Calculated properties

* tetragonal Pt4CoCuAl6 (I4/mmm), -1% (001) biaxial strain: PET-OMAD-S (machine-learned potential) energy relative to the unstrained cell 0.875 meV/atom, mean in-plane stress, positive in tension -0.952 GPa
* monoclinic AgCu2Al (Pm), under uniaxial strain of -1.2% in the [010] direction: PET-OMAD-S (machine-learned potential) energy relative to the unstrained cell 0.421 meV/atom, uniaxial stress, positive in tension -0.887 GPa
* Y2C electride (R-3m), +5.4% shear strain between [0001] and [11-20]: MACE-MPA-0 (machine-learned potential) energy relative to the unstrained cell 1.747 meV/atom, shear stress 0.518 GPa
* orthorhombic BeZnSeTe (Pmm2), -3% (010) biaxial strain: MACE-MPA-0 (machine-learned potential) energy relative to the unstrained cell 16.10 meV/atom, mean in-plane stress, positive in tension -3.693 GPa
* hexagonal Ti3Pd2PtIn3 (P-62m), under uniaxial strain of +3.6% in the [0001] direction: DFT-PBEsol (remark: doubtful) energy relative to the unstrained cell 3.021 meV/atom
* φ-AgIn2 (I4/mcm), under uniaxial strain of -0.75% in the [001] direction: r2SCAN+SOC (remark: doubtful: the k-mesh, or the interpolation on it, may be too coarse) energy relative to the unstrained cell 0.404 meV/atom, uniaxial stress, positive in tension -0.370 GPa
* full-Heusler ZrCo2Ga (Fm-3m), +2% (001) biaxial strain: PET-OMat-S (machine-learned potential) energy relative to the unstrained cell 7.925 meV/atom, mean in-plane stress, positive in tension 4.465 GPa
* WCrNi (Imma), -1% biaxial strain in the (010) plane: PET-MAD-S 1.6 (machine-learned potential) energy relative to the unstrained cell 2.790 meV/atom, mean in-plane stress, positive in tension -3.560 GPa
* orthorhombic Ag5Pd3Al (Imm2), ε_biax = +2.4% in the (010) plane, all other strains zero: EAM (force field) energy relative to the unstrained cell 14.50 meV/atom, mean in-plane stress, positive in tension 5.456 GPa
* hexagonal zinc telluride (P63mc), -1% (0001) biaxial strain: DFT-PBEsol energy relative to the unstrained cell 2.252 meV/atom, mean in-plane stress, positive in tension -1.110 GPa
* cubic chromium (Im-3m), under +6.75% shear between [001] and [110]: ADP (force field) energy relative to the unstrained cell 21.77 meV/atom, shear stress 9.708 GPa
* rhombohedral As2SSe2 (R-3m), under uniaxial strain of +1.2% in the [11-20] direction: r2SCAN+D3(BJ) energy relative to the unstrained cell 1.089 meV/atom, uniaxial stress, positive in tension 1.338 GPa
* monoclinic Pb2ZnO2Cl2 (C2/m), +3% (001) biaxial strain: rev-vdW-DF2 energy relative to the unstrained cell 9.917 meV/atom, mean in-plane stress, positive in tension 2.631 GPa
* monoclinic ZrPtS4 (P2/m), under uniaxial strain of +0.5% in the [001] direction: r2SCAN+D3(BJ) energy relative to the unstrained cell 0.145 meV/atom, uniaxial stress, positive in tension 0.452 GPa
* trigonal InGa7Te2Se6 (P3m1), ε_biax = +2.4% in the (0001) plane, all other strains zero: r2SCAN+D3(BJ) energy relative to the unstrained cell 9.755 meV/atom, mean in-plane stress, positive in tension 2.475 GPa
* tetragonal Nb2Co2SiGe (P-4m2), under uniaxial strain of -1.2% in the [001] direction: MACE-MPA-0 (machine-learned potential) energy relative to the unstrained cell 1.433 meV/atom, uniaxial stress, positive in tension -2.462 GPa
* monoclinic ordered Cd0.75Hg0.25Se (Pm), -1.2% (100) biaxial strain: PET-MAD-S 1.6 (machine-learned potential) energy relative to the unstrained cell 2.102 meV/atom, mean in-plane stress, positive in tension -0.962 GPa
* orthorhombic BaNi2Zn3 (Cmcm), under +1.12% shear between [001] and [010]: PET-OMat-S (machine-learned potential) energy relative to the unstrained cell 0.301 meV/atom, shear stress 0.475 GPa
* trigonal CaMgPd2Si2 (P-3m1), under uniaxial strain of +0.5% in the [11-20] direction: PET-OMAD-S (machine-learned potential) energy relative to the unstrained cell 0.232 meV/atom, uniaxial stress, positive in tension 0.885 GPa
* PdHF6 (C2/m), -1.5% biaxial strain in the (001) plane: optB88-vdW energy relative to the unstrained cell 0.992 meV/atom, mean in-plane stress, positive in tension -0.954 GPa
* L12 TiCo3 (Pm-3m), +3% biaxial strain in the (110) plane, other dimensions held: MEAM (force field) energy relative to the unstrained cell 27.16 meV/atom, mean in-plane stress, positive in tension 11.53 GPa
* C3H3BrN2O3 (P21/m), +1% biaxial strain in the (001) plane, other dimensions held: rVV10 energy relative to the unstrained cell 0.177 meV/atom, mean in-plane stress, positive in tension 0.228 GPa
* CeY3Rh4P4 (C2), +2% biaxial strain in the (001) plane, other dimensions held: DFT-PBEsol energy relative to the unstrained cell 14.85 meV/atom, mean in-plane stress, positive in tension 6.210 GPa
* orthorhombic Fe2Pd3Pt2Ni (Amm2), under uniaxial strain of -3% in the [010] direction: MACE-MPA-0 (machine-learned potential) energy relative to the unstrained cell 10.34 meV/atom, uniaxial stress, positive in tension -8.243 GPa